Computed values

FeMn3Al2 (space group P4/mmm)
functional: r2SCAN
remark: doubtful: two programs disagree under PBEsol
spin polarisation near the Fermi level: -31.75 %

EuCu<sub>2</sub>Sn<sub>2</sub> (space group C2/m, No. 12), in the unit cell of CaCu<sub>2</sub>Sn<sub>2</sub>
functional: r2SCAN
spin polarisation near the Fermi level: 62.19 %
largest single-site spin moment (m<sub>max</sub>): 6.830 μB